{"formula": "Ga2AlPS3", "sg": "Cm", "xc": "DFT (LDA)", "remark": "doubtful", "electron effective mass [mₑ]": 0.20}
{"formula": "NaCu2SbS4", "sg": "I-42m", "xc": "N12", "electron effective mass [mₑ]": 0.21}
{"formula": "Pb3HfMn2O9", "sg": "P-3m1", "xc": "DFT-PBEsol", "electron effective mass [mₑ]": 1.56}
{"formula": "Ca2BiSbO6", "sg": "C2/m", "xc": "LAK", "electron effective mass [mₑ]": 0.57}
{"formula": "Al4B3P7", "sg": "Imm2", "case": "using the Al4B3As7 cell parameters", "xc": "DFT-r2SCAN", "remark": "doubtful", "electron effective mass [mₑ]": 0.34}
{"formula": "germanium carbide", "sg": "P3m1", "xc": "DFT (LDA)", "electron effective mass [mₑ]": 0.47}
{"formula": "Pb3WO6", "sg": "Fm-3m", "xc": "DFT-r2SCAN", "electron effective mass [mₑ]": 0.40}
{"formula": "Sr2SiGeH12", "sg": "R-3m", "case": "(0001)-plane biaxial strain: +2.4%, cell clamped out of plane", "xc": "GLLB-SC", "electron effective mass [mₑ]": 0.36}